Task: estimate the r²SCAN+rVV10 result for Pnma SrRuO3(100) on R3c BiFeO3(11-20).
Answer: minimum atom–atom distance between film and substrate 1.89 Å

Q: What does r²SCAN+rVV10 give for LaH2(111) grown on Ta6S(001)?
A: The minimum atom–atom distance between film and substrate is 1.94 Å.

Q: What does r²SCAN+rVV10 give for SrRuO3(100) grown on YCrO3(001)?
A: The minimum atom–atom distance between film and substrate is 1.96 Å.

Task: estimate the r²SCAN+rVV10 result for Bi2Ir2O7(100) grown on Cr2O3(01-12).
Answer: minimum atom–atom distance between film and substrate 1.92 Å and interface dipole potential step ΔV 0.32 eV

Q: What does r²SCAN+rVV10 give for AuSn4(010) grown on CoF2(110)?
A: The minimum atom–atom distance between film and substrate is 2.55 Å and the interface dipole potential step ΔV is -0.75 eV.

Q: What does r²SCAN+rVV10 give for Fm-3m LaSe(100) on P42/mnm Ti2N(110)?
A: The minimum atom–atom distance between film and substrate is 2.54 Å.

Task: estimate the r²SCAN+rVV10 result for WC(11-20) grown on ZrS2(0001).
Answer: minimum atom–atom distance between film and substrate 2.43 Å and interface dipole potential step ΔV -0.65 eV

Q: What does r²SCAN+rVV10 give for VRh3(100) grown on MgGeN2(010)?
A: The minimum atom–atom distance between film and substrate is 1.81 Å and the interface dipole potential step ΔV is 1.24 eV.

Task: estimate the r²SCAN+rVV10 result for NbB(001) grown on trigonal Si3N4(10-10).
Answer: minimum atom–atom distance between film and substrate 1.50 Å and interface dipole potential step ΔV -2.96 eV

Q: What does r²SCAN+rVV10 give for Fm-3m LaSb(100) on Pc Ag2ZnSiS4(010)?
A: The minimum atom–atom distance between film and substrate is 2.63 Å and the interface dipole potential step ΔV is -0.70 eV.

Task: estimate the r²SCAN+rVV10 result for Fd-3m TiW(110) [bcc (110)] on R-3m Ba3V2O8(01-12).
Answer: minimum atom–atom distance between film and substrate 1.89 Å and interface dipole potential step ΔV 2.50 eV

Task: estimate the r²SCAN+rVV10 result for VH2(111) grown on ZnGeO3(0001).
Answer: minimum atom–atom distance between film and substrate 2.19 Å and interface dipole potential step ΔV 0.15 eV